First-principles data

RPBE//r²SCAN+rVV10 gives the reaction Y(MeCp)3 → C18H20Y* + H* (by C-H scission, with the H going to the surface's N; Y(MeCp)3 = tris(methylcyclopentadienyl)yttrium) on clean TiN (100) facet (A = 1.16 nm² per cell) (remark: not checked against measurements) an E(adsorbed products) − E(separated reactants) of 1.69 eV.
transition-state theory on rev-vdW-DF2//r²SCAN+rVV10 gives the reaction C6H15OSi* + H2O → C6H16OSi + OH* at a full inhibitor layer of butyl(dimethylamino)dimethylsilane (bound by SiMe2(nBu)(NMe2) + H* → SiC6H15* + C2H7N; 2.5 per nm²) on amorphous HfO2 with 6.7 OH per nm² (1.19 nm² cell, gas at 10 Pa) (remark: r2SCAN+rVV10 missed its lab check on layers' densities and losses; crowded by its periodic images; one patch of a glass that a learned potential made; other bonds change too) a log10(k_−1/s⁻¹) for the reverse step at 250 °C of 12.0.
transition-state theory on optB88-vdW//r²SCAN+rVV10 gives the reaction C2H5S* → C2H5* + S* at a full inhibitor layer of diethyl sulfide (bound by Et2S → C2H5S* + C2H5*; 2.5 per nm²) on bare Ru(0001) (1.57 nm² cell) (remark: r2SCAN+rVV10 missed its lab check on layers' densities and losses; the products may lie far above their lowest places; with estimated vibrations) a log10(k_−1/s⁻¹) for the reverse step at 250 °C of 4.9.
optB88-vdW//r²SCAN+rVV10 predicts that the reaction [C6H6N]* + TiI4 → I* + [C6H6N]TiI3 at a full inhibitor layer of aniline (bound by aniline → C6H6N* + ½ H2; 5.4 per nm²) on bare Cu(111) slab (A = 1.48 nm² per cell) (remark: not checked against measurements; a lower path may exist; from a constrained structure, not a true saddle) has an apparent barrier (transition state vs. separated reactants) of 5.75 eV and a reaction barrier from the adsorbed state of 6.37 eV.
rev-vdW-DF2//r²SCAN+rVV10 predicts that the reaction [C4H9S]* + Mo(PhEt)2 → [C4H9S]Mo(PhEt)* + PhEt (Mo(PhEt)2 = bis(ethylbenzene)molybdenum) at a full inhibitor layer of butanethiol (bound by BuSH → C4H9S* + ½ H2; 6.1 per nm²), less one molecule per cell, on bare W(110) (1.48 nm² cell) (remark: not checked against measurements; a structure isn't fully relaxed; from a constrained structure, not a true saddle; the reference layer relaxed to a lower form) has an apparent barrier (transition state vs. separated reactants) of 5.23 eV.
transition-state theory on rev-vdW-DF2//r²SCAN+rVV10 gives the reaction C6H15Si* + H2O → C6H16OSi + H* at a full inhibitor layer of butyl(dimethylamino)dimethylsilane (bound by SiMe2(nBu)(NMe2) + H* → SiC6H15* + C2H7N; 2.1 per nm²) on amorphous SiO2 film surface with an areal OH density of 4.1/nm² (1.45 nm² supercell, gas pressure 10 Pa) (remark: r2SCAN+rVV10 missed its lab check on layers' densities and losses; one patch of a glass that a learned potential made; the slab has a lower form) a kB T² d ln k_des/dT for the gaseous product at 250 °C of 0.95 eV and a lg(k_des/s⁻¹) for gaseous product desorption, T = 250 °C of 9.8.
optB88-vdW//r²SCAN+rVV10 predicts that the reaction [C4H9S]* + Al(iBu)3 → iBu* + [C4H9S]Al(iBu)2 (Al(iBu)3 = triisobutylaluminium) at a full inhibitor layer of butanethiol (bound by BuSH → C4H9S* + ½ H2; 5.9 per nm²), less one molecule per cell, on bare Mo(110) slab (A = 1.54 nm² per cell) (remark: not checked against measurements; a structure isn't fully relaxed; from a constrained structure, not a true saddle) has an apparent barrier (transition state vs. separated reactants) of 3.54 eV and a reaction barrier from the adsorbed state of 4.53 eV.